Relaxed structures from a DFT study of Se on As's site at the Ga core of the Lomer edge dislocation in GaAs (F-43m)

They can include metastable forms and reference structures, such as a clean host or a free molecule. Learned potentials proposed many of the starting structures, and made any amorphous part.

The defect in the dipole's cell (As279Ga280Se, charge +1), relaxed in r2SCAN:
560
Lattice="19.9079 -20.1493 -2.0116 19.9108 20.1493 1.9971 0 0 16.0337" pbc="T T T"
Ga 9.44 -1.171 -0.093
Ga 19.95 -18.002 -0.008
As 22.045 -16.564 -0.009
As 18.073 -16.511 -0.008
Ga 24.434 -12.282 -0.01
Ga 20.441 -12.249 -0.008
Ga 16.546 -12.142 -0.006
Ga 12.633 -11.982 -0.005
As 26.512 -10.882 -0.01
As 18.532 -10.754 -0.007
As 22.454 -10.813 -0.009
As 10.616 -10.679 -0.005
As 14.637 -10.678 -0.006
Ga 8.63 -6.699 -0.003
Ga 12.598 -6.673 -0.002
Ga 16.501 -6.565 -0.006
Ga 20.37 -6.477 -0.008
Ga 24.379 -6.469 -0.01
Ga 28.469 -6.378 -0.011
Ga 32.582 -6.378 -0.012
As 10.599 -5.364 -0.019
As 6.735 -5.233 -0.019
As 14.502 -5.223 -0.007
As 18.356 -5.037 -0.008
As 22.319 -5.028 -0.009
As 26.357 -4.975 -0.011
As 34.694 -4.975 -0.013
As 30.526 -4.855 -0.012
Ga 11.873 -1.248 -0.012
Ga 5.542 -0.823 -0.014
Ga 15.688 -0.821 -0.01
Ga 1.537 -0.742 -0.003
Ga 19.696 -0.743 -0.008
Ga 23.73 -0.699 -0.009
Ga 37.322 -0.698 -0.014
Ga 27.821 -0.622 -0.011
Ga 33.232 -0.621 -0.013
As 19.554 -19.403 1.996
Ga 18.292 -15.095 1.997
Ga 22.259 -15.14 1.996
As 20.329 -13.672 1.996
As 24.348 -13.737 1.994
As 16.476 -13.518 1.998
Ga 18.533 -9.361 1.997
Ga 22.457 -9.367 1.995
Ga 26.501 -9.392 1.994
Ga 30.525 -9.4 1.993
Ga 10.619 -9.342 2
Ga 14.629 -9.333 1.998
As 8.604 -8.031 2.001
As 12.621 -8.017 1.999
As 16.578 -7.933 1.998
As 20.472 -7.9 1.996
As 24.465 -7.929 1.994
As 28.512 -7.875 1.993
Ga 10.669 -4.079 2
Ga 6.78 -3.914 1.999
Ga 14.397 -3.869 1.999
Ga 18.163 -3.627 1.996
Ga 22.132 -3.597 1.995
Ga 26.223 -3.52 1.994
Ga 34.831 -3.521 1.992
Ga 30.526 -3.362 1.993
Se 8.792 -2.527 1.997
As 12.433 -2.513 1.999
As 5.13 -2.204 2.003
As 16.109 -2.21 1.998
As 20.048 -2.148 1.996
As 24.059 -2.118 1.995
As 36.995 -2.117 1.99
As 28.225 -2.024 1.994
As 32.829 -2.024 1.992
Ga 8.198 1.93 2.002
Ga 13.048 1.918 1.999
Ga 4.055 2.102 2.003
Ga 17.181 2.1 1.997
Ga 21.193 2.145 1.996
Ga 25.13 2.204 1.995
Ga 35.924 2.206 1.99
Ga 28.793 2.68 1.993
Ga 32.26 2.681 1.992
As 10.619 3.115 2
As 6.244 3.469 2.001
As 14.992 3.47 1.998
As 19.098 3.585 1.997
As 23.069 3.636 1.996
As 26.77 3.931 1.994
As 34.282 3.932 1.991
As 30.526 4.277 1.992
Ga 8.601 7.724 2.001
Ga 12.632 7.722 1.999
Ga 16.708 7.865 1.998
Ga 20.701 7.898 1.997
Ga 24.594 8.003 1.994
Ga 28.511 8.165 1.993
As 10.617 9.245 2
As 14.63 9.266 1.999
As 18.687 9.335 1.998
As 22.61 9.394 1.995
As 26.502 9.465 1.993
Ga 24.635 13.58 1.996
Ga 16.762 13.679 1.999
Ga 20.768 13.669 1.997
As 18.823 15.122 1.997
As 22.784 15.111 1.994
Ga 19.949 -18.002 4.001
As 22.044 -16.564 3.999
As 18.073 -16.511 4
Ga 24.434 -12.283 3.999
Ga 20.441 -12.249 4
Ga 16.546 -12.142 4.002
Ga 12.633 -11.982 4.003
As 26.512 -10.883 3.998
As 18.532 -10.754 4.001
As 22.454 -10.813 3.999
As 10.616 -10.679 4.005
As 14.638 -10.678 4.002
Ga 8.629 -6.699 4.005
Ga 12.599 -6.674 4
Ga 16.501 -6.565 4.002
Ga 20.371 -6.477 4
Ga 24.379 -6.469 3.998
Ga 28.469 -6.378 3.997
Ga 32.582 -6.378 3.996
As 10.599 -5.366 4.019
As 6.735 -5.232 4.02
As 14.502 -5.223 4.005
As 18.356 -5.037 4.001
As 22.319 -5.028 4
As 26.357 -4.975 3.998
As 34.693 -4.975 3.996
As 30.526 -4.855 3.997
Ga 11.871 -1.249 4.011
Ga 5.542 -0.822 4.02
Ga 15.688 -0.821 4.005
Ga 1.536 -0.742 4.01
Ga 19.696 -0.743 4.001
Ga 23.73 -0.699 3.999
Ga 37.322 -0.698 3.995
Ga 27.821 -0.622 3.998
Ga 33.232 -0.621 3.996
As 7.737 0.531 3.996
As 13.487 0.538 4.003
As 3.675 0.698 4.006
As 17.558 0.698 4.001
As 21.588 0.745 4
As 25.624 0.816 4
As 35.429 0.818 3.994
As 29.283 1.343 3.997
As 31.77 1.344 3.996
Ga 10.616 4.643 4.007
Ga 6.406 4.915 4.006
Ga 14.83 4.913 4.003
Ga 18.884 5.008 4.001
Ga 22.85 5.051 4
Ga 26.679 5.302 3.998
Ga 34.374 5.304 3.996
Ga 30.527 5.575 3.997
As 8.582 6.218 4.005
As 12.651 6.216 4.004
As 16.794 6.412 4.002
As 20.813 6.476 4.001
As 24.665 6.628 3.999
As 28.516 6.834 3.998
As 32.537 6.835 3.996
Ga 14.64 10.756 4.003
Ga 18.684 10.78 4.002
Ga 22.607 10.786 4
Ga 26.509 10.805 3.998
As 16.677 12.219 4.003
As 20.669 12.248 4.001
As 24.563 12.213 3.999
As 12.63 12.274 4.004
Ga 22.98 16.516 4.001
Ga 19.013 16.551 4.002
As 21.101 18.003 4
Ga 9.438 -1.172 4.091
As 19.552 -19.402 6.005
Ga 18.292 -15.095 6.005
Ga 22.258 -15.14 6.004
As 20.329 -13.672 6.004
As 24.348 -13.739 6.001
As 16.476 -13.518 6.006
Ga 18.532 -9.36 6.005
Ga 22.457 -9.368 6.003
Ga 26.501 -9.393 6.002
Ga 30.525 -9.4 6.001
Ga 10.618 -9.337 6.009
Ga 14.627 -9.331 6.004
As 8.606 -8.024 6.014
As 12.621 -8.014 6.005
As 16.578 -7.932 6.006
As 20.472 -7.9 6.004
As 24.465 -7.929 6.003
As 28.512 -7.875 6.002
Ga 10.617 -4.028 6.024
Ga 6.83 -3.856 6.019
Ga 14.397 -3.863 6.01
Ga 18.167 -3.626 6.006
Ga 22.134 -3.597 6.004
Ga 26.223 -3.52 6.002
Ga 34.828 -3.52 6
Ga 30.525 -3.361 6.001
As 8.788 -2.518 6.021
As 12.442 -2.517 6.019
As 5.109 -2.211 6.018
As 16.116 -2.212 6.008
As 20.052 -2.148 6.005
As 24.06 -2.118 6.004
As 36.989 -2.117 5.999
As 28.225 -2.024 6.002
As 32.827 -2.024 6
Ga 8.19 1.915 6.016
Ga 13.049 1.916 6.012
Ga 4.054 2.1 6.013
Ga 17.181 2.1 6.006
Ga 21.192 2.145 6.004
Ga 25.13 2.204 6.004
Ga 35.924 2.206 5.998
Ga 28.793 2.68 6.002
Ga 32.26 2.681 6
As 10.616 3.11 6.008
As 6.245 3.466 6.006
As 14.992 3.469 6.007
As 19.098 3.585 6.006
As 23.069 3.636 6.005
As 26.77 3.931 6.002
As 34.282 3.932 6
As 30.526 4.277 6.001
Ga 8.601 7.723 6.01
Ga 12.632 7.721 6.009
Ga 16.708 7.866 6.007
Ga 20.701 7.898 6.005
Ga 24.594 8.003 6.003
Ga 28.511 8.166 6.002
As 10.617 9.245 6.008
As 14.63 9.266 6.007
As 18.688 9.335 6.006
As 22.61 9.394 6.004
As 26.502 9.465 6.004
Ga 24.636 13.581 6.001
Ga 16.762 13.679 6.007
Ga 20.768 13.67 6.005
As 18.823 15.122 6.006
As 22.784 15.111 6.007
Ga 19.948 -18.001 8.009
As 22.043 -16.563 8.008
As 18.072 -16.51 8.009
Ga 24.435 -12.285 8.007
Ga 20.441 -12.249 8.009
Ga 16.545 -12.14 8.009
Ga 12.633 -11.98 8.012
As 26.512 -10.884 8.006
As 18.532 -10.754 8.01
As 22.455 -10.814 8.007
As 10.616 -10.676 8.014
As 14.637 -10.676 8.009
Ga 8.631 -6.678 8.015
Ga 12.603 -6.676 8.012
Ga 16.502 -6.564 8.011
Ga 20.372 -6.477 8.008
Ga 24.38 -6.469 8.007
Ga 28.469 -6.378 8.006
Ga 32.581 -6.378 8.005
As 10.615 -5.368 8.017
As 6.727 -5.224 8.016
As 14.506 -5.223 8.013
As 18.358 -5.038 8.01
As 22.32 -5.028 8.008
As 26.358 -4.975 8.006
As 34.692 -4.975 8.004
As 30.525 -4.855 8.005
Ga 9.403 -1.224 8.023
Ga 11.837 -1.227 8.02
Ga 5.549 -0.815 8.021
Ga 15.685 -0.819 8.012
Ga 1.536 -0.741 8.017
Ga 19.696 -0.742 8.01
Ga 23.73 -0.699 8.008
Ga 37.321 -0.698 8.003
Ga 27.821 -0.622 8.006
Ga 33.231 -0.621 8.004
As 7.748 0.533 8.017
As 13.486 0.534 8.013
As 3.674 0.698 8.017
As 17.558 0.697 8.01
As 21.588 0.746 8.009
As 25.624 0.816 8.008
As 35.428 0.818 8.003
As 29.283 1.343 8.006
As 31.769 1.344 8.005
Ga 10.616 4.639 8.015
Ga 6.406 4.912 8.014
Ga 14.83 4.913 8.011
Ga 18.884 5.009 8.01
Ga 22.85 5.051 8.009
Ga 26.68 5.303 8.007
Ga 34.374 5.304 8.004
Ga 30.527 5.576 8.005
As 8.582 6.216 8.013
As 12.651 6.214 8.012
As 16.794 6.412 8.011
As 20.814 6.476 8.009
As 24.665 6.628 8.008
As 28.516 6.835 8.007
As 32.536 6.836 8.005
Ga 14.64 10.756 8.012
Ga 18.685 10.781 8.01
Ga 22.61 10.789 8.007
Ga 26.512 10.81 8.007
As 16.677 12.219 8.011
As 20.67 12.249 8.01
As 24.565 12.217 8.007
As 12.63 12.274 8.012
Ga 22.97 16.522 8.012
Ga 19.007 16.552 8.011
As 21.088 18.003 8.01
As 19.552 -19.402 10.013
Ga 18.291 -15.094 10.013
Ga 22.258 -15.14 10.013
As 20.329 -13.672 10.013
As 24.348 -13.739 10.013
As 16.475 -13.516 10.015
Ga 18.533 -9.36 10.014
Ga 22.457 -9.368 10.011
Ga 26.502 -9.393 10.01
Ga 30.525 -9.4 10.009
Ga 10.617 -9.333 10.017
Ga 14.63 -9.333 10.015
As 8.605 -8.02 10.018
As 12.625 -8.018 10.016
As 16.58 -7.932 10.015
As 20.473 -7.9 10.013
As 24.465 -7.929 10.011
As 28.512 -7.875 10.01
Ga 10.618 -4.029 10.017
Ga 6.842 -3.858 10.018
Ga 14.393 -3.86 10.016
Ga 18.167 -3.625 10.013
Ga 22.134 -3.597 10.012
Ga 26.223 -3.52 10.01
Ga 34.828 -3.52 10.009
Ga 30.525 -3.361 10.009
As 8.793 -2.513 10.016
As 12.441 -2.514 10.017
As 5.117 -2.213 10.02
As 16.116 -2.213 10.014
As 20.052 -2.148 10.013
As 24.061 -2.118 10.012
As 36.989 -2.117 10.007
As 28.225 -2.024 10.01
As 32.826 -2.023 10.009
Ga 8.188 1.921 10.019
Ga 13.051 1.917 10.015
Ga 4.053 2.103 10.02
Ga 17.182 2.101 10.014
Ga 21.193 2.146 10.013
Ga 25.13 2.204 10.012
Ga 35.923 2.206 10.007
Ga 28.793 2.681 10.01
Ga 32.26 2.681 10.009
As 10.615 3.11 10.017
As 6.241 3.47 10.018
As 14.993 3.47 10.015
As 19.099 3.586 10.014
As 23.069 3.636 10.013
As 26.77 3.932 10.011
As 34.282 3.933 10.009
As 30.526 4.277 10.01
Ga 8.601 7.721 10.018
Ga 12.632 7.72 10.016
Ga 16.709 7.866 10.015
Ga 20.702 7.9 10.013
Ga 24.595 8.005 10.012
Ga 28.511 8.168 10.01
As 10.617 9.244 10.017
As 14.63 9.265 10.016
As 18.688 9.336 10.015
As 22.611 9.397 10.012
As 26.503 9.468 10.012
Ga 24.641 13.586 10.012
Ga 16.762 13.679 10.015
Ga 20.769 13.672 10.014
As 18.821 15.122 10.015
As 22.783 15.111 10.015
Ga 19.949 -18.002 12.017
As 22.044 -16.564 12.017
As 18.073 -16.51 12.017
Ga 24.433 -12.283 12.016
Ga 20.441 -12.249 12.017
Ga 16.545 -12.14 12.02
Ga 12.633 -11.98 12.02
As 26.512 -10.883 12.015
As 18.532 -10.753 12.019
As 22.454 -10.813 12.016
As 10.616 -10.675 12.02
As 14.637 -10.676 12.021
Ga 8.631 -6.678 12.021
Ga 12.603 -6.676 12.019
Ga 16.502 -6.564 12.019
Ga 20.372 -6.477 12.017
Ga 24.38 -6.469 12.015
Ga 28.469 -6.377 12.014
Ga 32.581 -6.378 12.013
As 10.616 -5.369 12.016
As 6.727 -5.225 12.02
As 14.506 -5.224 12.018
As 18.358 -5.038 12.017
As 22.32 -5.028 12.016
As 26.358 -4.975 12.015
As 34.692 -4.975 12.013
As 30.525 -4.854 12.014
Ga 9.403 -1.223 12.009
Ga 11.837 -1.227 12.013
Ga 5.549 -0.816 12.018
Ga 15.685 -0.82 12.017
Ga 1.536 -0.741 12.023
Ga 19.696 -0.743 12.017
Ga 23.731 -0.699 12.016
Ga 37.321 -0.698 12.011
Ga 27.821 -0.622 12.015
Ga 33.231 -0.621 12.013
As 7.747 0.533 12.02
As 13.487 0.534 12.018
As 3.674 0.698 12.024
As 17.558 0.697 12.017
As 21.588 0.745 12.017
As 25.624 0.816 12.017
As 35.428 0.819 12.011
As 29.283 1.343 12.014
As 31.77 1.344 12.013
Ga 10.616 4.639 12.019
Ga 6.406 4.912 12.024
Ga 14.83 4.913 12.019
Ga 18.885 5.009 12.018
Ga 22.851 5.052 12.017
Ga 26.68 5.304 12.015
Ga 34.374 5.305 12.013
Ga 30.527 5.577 12.014
As 8.582 6.216 12.022
As 12.651 6.215 12.021
As 16.795 6.412 12.019
As 20.814 6.477 12.018
As 24.665 6.629 12.016
As 28.517 6.836 12.015
As 32.537 6.837 12.013
Ga 14.64 10.756 12.02
Ga 18.685 10.781 12.019
Ga 22.61 10.789 12.016
Ga 26.513 10.813 12.015
As 16.676 12.219 12.019
As 20.669 12.249 12.018
As 24.564 12.217 12.016
As 12.63 12.274 12.02
Ga 22.976 16.525 12.017
Ga 19.007 16.553 12.019
As 21.09 18.002 12.017
As 19.554 -19.403 14.022
Ga 18.292 -15.095 14.022
Ga 22.259 -15.139 14.021
As 20.329 -13.672 14.021
As 24.348 -13.737 14.02
As 16.476 -13.518 14.023
Ga 18.532 -9.36 14.023
Ga 22.457 -9.367 14.02
Ga 26.501 -9.392 14.019
Ga 30.525 -9.4 14.018
Ga 10.618 -9.337 14.025
Ga 14.627 -9.331 14.026
As 8.606 -8.024 14.022
As 12.621 -8.013 14.027
As 16.578 -7.932 14.023
As 20.472 -7.9 14.021
As 24.465 -7.929 14.019
As 28.512 -7.874 14.018
Ga 10.617 -4.027 14.008
Ga 6.831 -3.856 14.016
Ga 14.397 -3.863 14.021
Ga 18.167 -3.626 14.021
Ga 22.134 -3.597 14.02
Ga 26.223 -3.52 14.019
Ga 34.828 -3.52 14.017
Ga 30.525 -3.361 14.018
As 8.788 -2.517 14.011
As 12.442 -2.516 14.014
As 5.109 -2.212 14.022
As 16.116 -2.212 14.021
As 20.052 -2.148 14.021
As 24.061 -2.118 14.02
As 36.989 -2.117 14.015
As 28.225 -2.024 14.019
As 32.827 -2.024 14.017
Ga 8.19 1.915 14.021
Ga 13.049 1.916 14.019
Ga 4.054 2.101 14.027
Ga 17.181 2.1 14.021
Ga 21.193 2.146 14.021
Ga 25.13 2.204 14.021
Ga 35.923 2.206 14.015
Ga 28.793 2.681 14.018
Ga 32.26 2.681 14.017
As 10.616 3.11 14.026
As 6.244 3.466 14.03
As 14.992 3.469 14.024
As 19.098 3.586 14.022
As 23.069 3.636 14.021
As 26.77 3.931 14.019
As 34.282 3.933 14.017
As 30.526 4.277 14.018
Ga 8.601 7.723 14.025
Ga 12.633 7.721 14.024
Ga 16.709 7.866 14.023
Ga 20.702 7.9 14.022
Ga 24.595 8.005 14.02
Ga 28.511 8.168 14.019
As 10.617 9.245 14.025
As 14.63 9.266 14.024
As 18.688 9.336 14.023
As 22.611 9.397 14.021
As 26.503 9.468 14.019
Ga 24.64 13.586 14.019
Ga 16.761 13.679 14.023
Ga 20.769 13.672 14.022
As 18.821 15.122 14.022
As 22.783 15.111 14.02
As 7.738 0.531 16.042
As 13.489 0.538 16.028
As 3.675 0.698 16.034
As 17.558 0.698 16.026
As 21.588 0.745 16.025
As 25.624 0.816 16.025
As 35.429 0.818 16.019
As 29.283 1.343 16.022
As 31.77 1.344 16.021
Ga 10.616 4.643 16.027
Ga 6.406 4.915 16.031
Ga 14.83 4.913 16.027
Ga 18.884 5.009 16.026
Ga 22.85 5.051 16.025
Ga 26.679 5.303 16.023
Ga 34.374 5.305 16.021
Ga 30.527 5.576 16.022
As 8.582 6.218 16.03
As 12.651 6.216 16.029
As 16.794 6.412 16.027
As 20.814 6.476 16.026
As 24.665 6.628 16.023
As 28.516 6.835 16.022
As 32.536 6.836 16.021
Ga 14.64 10.756 16.028
Ga 18.685 10.781 16.027
Ga 22.61 10.789 16.026
Ga 26.512 10.81 16.023
As 16.677 12.22 16.028
As 20.67 12.249 16.026
As 24.565 12.217 16.024
As 12.63 12.275 16.029
Ga 22.97 16.522 16.022
Ga 19.007 16.552 16.026
As 21.088 18.003 16.025
